At the GLLB-SC level, Ge2SnSiO8 (space group Pmmm) (under uniaxial strain of +1% in the [001] direction) shows a calculated bandgap energy of 3.54 eV.
At the HSE06 level, boron monoarsenide (space group P4_2/mnm) shows a calculated bandgap energy of 1.33 eV. Experiment gives BAs (zincblende, F-43m) a band gap of 1.82 eV.